At the r2SCAN+U level, Cr$_{2}$(SO$_{4}$)$_{3}$ (space group R$\bar{3}$, #148) shows a rms displacement along one axis at 298 K (Cr) of 0.067 Å, a rms displacement along one axis at 298 K (S) of 0.069 Å and a rms displacement along one axis at 298 K (O) of 0.102 Å.
According to HSE06 + spin-orbit coupling, Ba2Mg2Sb3 (space group C2/m) has a undoped conductivity over relaxation time (600 K) of 0.011 ×10¹⁸ per Ω m s and a undoped conductivity over relaxation time (900 K) of 0.15 ×10¹⁸ per Ω m s.
At the r2SCAN+U and HSE06 level, the tin vanadium oxide SnV$_{3}$O$_{9}$ (space group Cc, #9) shows a static permittivity of 9.4.
According to r2SCAN, Ru-1212 (Sr$_{2}$GdCu$_{2}$RuO$_{8}$) (space group P4/mbm, #127) has a vibrational free energy (50 K) of 54 meV/atom, a vibrational free energy (100 K) of 52 meV/atom, a vibrational free energy (200 K) of 41 meV/atom, a vibrational free energy (298 K) of 21 meV/atom, a vibrational free energy (600 K) of -79 meV/atom and a vibrational free energy (1000 K) of -268 meV/atom.
According to HSE06 + spin-orbit coupling, p-type conduction in Mg$_{2}$ZnSeS$_{2}$ (space group Cmc2$_{1}$, #36) has a Seebeck coefficient at 900 K (doping 1e+18 per cm³) of 756 μV/K, a Seebeck coefficient at 900 K (doping 1e+19 per cm³) of 557 μV/K, a Seebeck coefficient at 900 K (doping 1e+20 per cm³) of 361 μV/K and a Seebeck coefficient at 900 K (doping 1e+21 per cm³) of 181 μV/K.
At the r2SCAN level, BaGa$_{2}$O$_{3}$S (space group Imm2, #44) shows a largest longitudinal e of 0.25 C/m², a largest longitudinal d of 3.3 pC/N, a largest shear d of 5.1 pC/N, a size of hydrostatic d of 0.9 pC/N, a largest longitudinal g of 45.6 mV m/N and a largest thickness coupling k2 of 0.7 %.
According to r2SCAN+rVV10, delta-GaSe (evaluated at temperature T = 300 K) has a frequency below which heat is carried in 100 nm grains (50%) of 65 cm-1 and a frequency below which heat is carried in 100 nm grains (90%) of 109 cm-1.
According to HSE06, the aluminum molybdenum fluoride Al$_{2}$MoF$_{9}$ (space group P$\bar{3}$m1, #164) has an electronic permittivity of 1.98, a refractive index of 1.41, a birefringence of 0.006, a reflectance below the gap of 0.029 and an electronic polarisability of 9.47 Å³ per formula unit.
At the r2SCAN+U and HSE06 level, the barium cobalt rhodium oxide BaCoRhO$_{6}$ (space group P1, #1) shows a largest longitudinal e of 0.21 C/m², a largest longitudinal d of 2.5 pC/N, a largest shear d of 7.9 pC/N, a size of hydrostatic d of 1.2 pC/N, a largest longitudinal g of 13.4 mV m/N and a largest thickness coupling k2 of 0.2 %.
At the r2SCAN level, CaSi(BO$_{3}$)$_{2}$ (space group R$\bar{3}$, #148) shows an electronic permittivity of 2.97, an ionic permittivity of 5.45, a refractive index of 1.72, a birefringence of 0.088, a reflectance below the gap of 0.070 and an electronic polarisability of 8.91 Å³ per formula unit.
According to HSE06 + spin-orbit coupling, conduction electrons in Pb$_{2}$CdO$_{2}$Cl$_{2}$ (space group C2/m, #12) has a Seebeck coefficient at 900 K (doping 1e+18 per cm³) of -617 μV/K, a Seebeck coefficient at 900 K (doping 1e+19 per cm³) of -419 μV/K, a Seebeck coefficient at 900 K (doping 1e+20 per cm³) of -226 μV/K and a Seebeck coefficient at 900 K (doping 1e+21 per cm³) of -69 μV/K.
According to HSE06 + spin-orbit coupling, p-type conduction in In$_{2}$GeTe$_{4}$ (space group I$\bar{4}$2m, #121) has a Seebeck coefficient at 600 K (doping 1e+18 per cm³) of -43 μV/K, a Seebeck coefficient at 600 K (doping 1e+19 per cm³) of 287 μV/K, a Seebeck coefficient at 600 K (doping 1e+20 per cm³) of 237 μV/K and a Seebeck coefficient at 600 K (doping 1e+21 per cm³) of 68 μV/K.